According to r²SCAN+rVV10, boron monoselenide [Fmm2] has a hole effective mass along the b axis of 0.26 m0, a hole eff. mass (a direction) of 1.7 m0 and a hole mass parallel to the c-axis of 2.2 m0.
According to r²SCAN, K2Se2O7 [C2/c] has a hole effective mass along the b axis of 13 m0 and a hole mass parallel to the c-axis of 18 m0.
At the r²SCAN+rVV10 level, Cs3GaAs2 [P2_1/c] shows a hole effective mass along the b axis of 2.1 m0, a hole mass parallel to the c-axis of 4.6 m0 and a mh* normal to the bc plane of 27 m0.
According to r²SCAN, CsKCl2F2 [I4mm] has a valence-band hole effective mass within the ab plane of 2.1 m0.
At the r²SCAN level, TiSi2O6 [C2/c] shows a hole effective mass along the b axis of 1.5 m0, a hole mass parallel to the c-axis of 2.3 m0 and a mh* normal to the bc plane of 29 m0.
According to r²SCAN, NaBa3Y3Si6O20 [Ama2] has a hole mass parallel to the c-axis of 8.5 m0, a hole eff. mass (a direction) of 32 m0 and a hole effective mass along the b axis of 40 m0.
At the r²SCAN+rVV10 level, C28H22N2O18Sm2 [P-1] shows a mh* at 6° from [1−11] of 2.8 m0, an effective mass of holes at 24° to the b-axis of 14 m0 and a mh* at 27° from [10−1] of 44 m0.
At the r²SCAN level, NaHoWO4(SeO4) [I-4] shows a valence-band hole effective mass within the ab plane of 4.7 m0 and a hole mass parallel to the c-axis of 19 m0.
According to r²SCAN+rVV10, Sc(NH3)Cl3 [P-1] has a hole mass 7° off the a-axis of 0.95 m0, a mh* (12° from c*) of 4.5 m0 and an effective mass of holes at 15° to the b-axis of 11 m0.
According to r²SCAN+rVV10, C12H34Cl6O14Tb2 [P-1] has a mh* at 30° from [1−11] of 5.4 m0, a mh* at 14° from [11−1] of 14 m0 and a mh* at 13° from [1−1−1] of 20 m0.
At the r²SCAN+rVV10 level, NaLiTeCl6 [P-31c] shows a valence-band hole effective mass within the ab plane of 7.5 m0 and a hole mass parallel to the c-axis of 38 m0.
According to r²SCAN+rVV10, BaPdP [P2_1/c] has a hole effective mass along the b axis of 0.13 m0, a hole band mass in a direction inclined at 6° to [001] of 0.21 m0 and a valence-band hole effective mass at an angle of 6° to the reciprocal axis a* of 2.5 m0.
According to r²SCAN, BaSeF6 [R-3m] has a valence-band hole effective mass within the ab plane of 3.6 m0 and a hole mass parallel to the c-axis of 1.3 m0.
According to r²SCAN+U, Ba3Fe2MoO9 [P-3m1] has a valence-band hole effective mass within the ab plane of 1.2 m0 and a hole mass parallel to the c-axis of 2.3 m0.
At the r²SCAN+rVV10 level, Tl2HgNpBr6 [R3] shows a valence-band hole effective mass within the ab plane of 4.0 m0 and a hole mass parallel to the c-axis of 1.0 m0.
According to r²SCAN, K2YNb6Cl18 [R-3] has a valence-band hole effective mass within the ab plane of 28 m0.